{"formula": "Ga4Al3As3Sb4", "sg": "#160", "xc": "PET-OMAD-S (machine-learned potential)", "lowest optical phonon at the zone centre (negative if imaginary) [cm⁻¹]": 28.70}
{"formula": "Heusler TiCu2Al", "case": "biaxially strained by +0.8% in the (001) plane", "xc": "DFT (LDA)", "remark": "without LO-TO splitting", "top optical phonon [cm-1]": 303}
{"formula": "MnCoNi2Te8", "sg": "#12", "xc": "hybrid DFT (HSE06)", "remark": "not the ground state; doubtful: it includes the strain energy of another functional's geometry", "energy of formation [eV/atom]": -0.26}
{"formula": "K4SeTe", "sg": "#123", "xc": "DFT-PBEsol", "long-wavelength refractive index (mean over directions)": 1.862, "birefringence (extraordinary less ordinary index)": 0.003}
{"formula": "La4CuIn", "sg": "#123", "xc": "DFT-PBEsol", "elastic constant C44 [GPa]": 19.33, "Poisson's ratio (Hill average)": 0.321, "longitudinal speed of sound in a polycrystal [km/s]": 2.312, "transverse speed of sound in a polycrystal [km/s]": 1.188, "elastic Debye temperature [K]": 129.5}
{"formula": "CaLa2TiO6", "sg": "#148", "xc": "DFT (r2SCAN)", "remark": "without LO-TO splitting", "top optical phonon [cm-1]": 695}
{"formula": "Zr2GaC", "sg": "#166", "xc": "DFT (r2SCAN)", "density of states within about 0.2 eV of the Fermi level [states/eV per atom]": 0.306, "mean Fermi velocity [10⁵ m/s]": 5.757, "Drude plasma energy (mean over directions) [eV]": 4.216, "Drude plasma energy (in the basal plane) [eV]": 4.782, "Drude plasma energy (along c) [eV]": 2.753, "resistivity times mean free path, ρλ (mean over directions) [10⁻¹⁶ Ω m²]": 17.34}
{"formula": "KAlC2O6", "sg": "#148", "xc": "vdW-DF2", "remark": "without LO-TO splitting", "top optical phonon [cm-1]": 1338}
{"formula": "niobium monoarsenide", "sg": "#109", "case": "biaxially strained by -1% in the (110) plane", "xc": "DFT (r2SCAN)", "energy relative to the unstrained cell [meV/atom]": 4.507, "mean in-plane stress, positive in tension [GPa]": -4.185}
{"formula": "NaInF2Cl2", "sg": "P4/mmm", "xc": "PET-MAD-S 1.6 (machine-learned potential)", "energy of formation [eV/atom]": -2.19}
{"formula": "V4GaGe", "sg": "#123", "case": "biaxially strained by -2% in the (001) plane", "xc": "SevenNet-l3i5 (machine-learned potential)", "volume [Å³/atom]": 13.7}
{"formula": "MgLa2SnO6", "sg": "#148", "xc": "r2SCAN+D3(BJ)", "static permittivity": 37.4, "experiment": "La(Mg0.5Sn0.5)O3 (alloy, P21/c): static permittivity 20.1 (ceramic, microwave frequency)"}
{"formula": "Al4P2BiSb", "sg": "#115", "xc": "DFT-PBEsol", "shear modulus (Hill average) [GPa]": 33.45, "Young's modulus (Hill average) [GPa]": 85.49, "elastic constant C11 [GPa]": 118.1, "elastic constant C12 [GPa]": 27.08, "elastic constant C13 [GPa]": 48.00}
{"formula": "CaZrSiGeO7", "sg": "P1", "xc": "DFT (r2SCAN)", "volume [Å³/atom]": 13.0}
{"formula": "MoCo3", "sg": "I4/mmm", "xc": "DFT-PBEsol", "net moment [μB/atom]": 0.41}
{"formula": "Rb2MoH4Br2", "sg": "#139", "xc": "hybrid DFT (HSE06)", "computed band gap [eV]": 0.00}
{"formula": "ScBiO4", "sg": "#15", "xc": "SevenNet-l3i5 (machine-learned potential)", "volume [Å³/atom]": 12.5}
{"formula": "CdZn3S3Te", "sg": "P3m1", "case": "at 2 GPa", "xc": "hybrid DFT (HSE06)", "computed band gap [eV]": 1.16}
{"formula": "RuPdSi", "sg": "#129", "xc": "PET-OMat-S (machine-learned potential)", "remark": "doubtful: it relaxed to a cell whose proportions differ from the given one's by over 8%", "volume [Å³/atom]": 14.7}
{"formula": "iron disilicide", "sg": "#123", "case": "+1% strain applied along the [001] axis", "xc": "DFT (LDA)", "computed band gap [eV]": 0.00, "experiment": "unstrained FeSi2 (β, Cmce): band gap 0.85 eV (direct)"}
{"formula": "LuScTi4Co6", "sg": "#139", "case": "under 2.5 GPa", "xc": "DFT (r2SCAN)", "lattice constant a [Å]": 4.278, "lattice constant c [Å]": 18.51, "density [g/cm³]": 7.501, "mean distance to the nearest neighbour [Å]": 2.580, "shortest distance from Co to its first shell of neighbours [Å]": 2.518, "longest distance from Co to its first shell of neighbours [Å]": 3.025}
{"formula": "Sn2Si", "sg": "#74", "xc": "r2SCAN-L", "density of states within about 0.2 eV of the Fermi level [states/eV per atom]": 0.087}
{"formula": "HfTi2AlB", "sg": "#123", "xc": "r2SCAN+SOC", "density of states within about 0.2 eV of the Fermi level [states/eV per atom]": 0.538}
{"formula": "zinc monoxide", "case": "biaxially strained by +1.2% in the (10-10) plane", "xc": "rigid-ion Morse (force field)", "energy relative to the unstrained cell [meV/atom]": 1.661, "mean in-plane stress, positive in tension [GPa]": 1.910}